Calculated properties

Within r2SCAN meta-GGA, an In atom (bonded to 6 O at 2.09 to 2.56 Å) in amorphous In-Ga-Zn oxide (In:Ga:Zn = 3:2:1) (defect-free, quenched sample 5) (remark: such values missed their lab check, which had only other elements; a learned potential made the glass) is found to have a quadrupole coupling C_Q of ¹¹⁵In of -213 MHz and a field-gradient asymmetry η of 0.72.

Within r2SCAN meta-GGA, an In atom (bonded to 6 O at 2.12 to 2.29 Å) in amorphous In₂O₃ (melt-quench model no. 6, without defects) (remark: such values missed their lab check, which had only other elements; a learned potential made the glass; the sign means little, as η is near 1) is found to have a quadrupole coupling C_Q of ¹¹⁵In of 155 MHz and a field-gradient asymmetry η of 0.94.

Within HSE06 on r2SCAN geometries, an In atom (bonded to 5 O; 3.53 Å from the defect) at an O vacancy with one H 3.7 Å away (charge -1; as H on metal; the missing O was bonded to 2 In and 2 Zn; the metals nearest to the vacant site are Zn at 1.8 Å, In at 2.0 Å, Zn at 2.3 Å, In at 2.7 Å and In at 3.4 Å) in amorphous In-Ga-Zn-O (In:Ga:Zn = 5:1:6) (remark: such values missed their lab check, which had only other elements; a learned potential made the glass; it may ionize in a larger cell; metals trap two of the electrons, and in HSE06 such forms are almost never as stable as charge +1) is found to have a quadrupole coupling C_Q of ¹¹⁵In of 233 MHz.

Within HSE06 on r2SCAN geometries, an In atom (bonded to 5 O; to 6 O without the defect; 2.55 Å from the defect) at an O vacancy (charge +2; the missing O was bonded to 2 In and 1 Ga; nearest metals Ga at 2.0 Å, In at 2.3 Å, In at 2.6 Å, Ga at 2.9 Å and Ga at 3.7 Å) in amorphous indium-gallium oxide (2:1 In:Ga) (remark: such values missed their lab check, which had only other elements; a learned potential made the glass) is found to have a quadrupole coupling C_Q of ¹¹⁵In of 252 MHz.